DFT results

[r2SCAN+U] Ba4NdMn3O12 (R-3m): plasma energy ħω_p = 0.70 eV, rms band velocity at the Fermi level = 0.66 ×10⁵ m/s, ρλ = 74.2 ×10⁻¹⁶ Ω m², smallest principal plasma frequency = 0.58 eV, ωp,max = 0.76 eV, best-axis ρλ = 68.0 ×10⁻¹⁶ Ω m²
[r2SCAN+U+rVV10] KAgCuCl5 (C2/c): cell volume per atom = 25.1 Å^3/atom